Simulation summary

GaAlSeS in P3m1 was studied in TPSSh, where its calculated electronic band gap equals 2.17 eV. K2RhO2F in P-3m1, No. 164 was studied in DFT (LDA), where its mean electronic dielectric constant ε_∞ equals 5.193, its polarization-averaged long-wavelength refractive index equals 2.279 and its birefringence n_∥ − n_⊥ relative to the optic axis equals -0.753. CdZn3O4 in Amm2, No. 38 was studied in DFT-r2SCAN, where its formation energy equals -1.46 eV/atom. Within DFT (LDA), KNa2Au3Sb2 in R-3m is found to have an atomic volume of 24.2 Å^3/atom.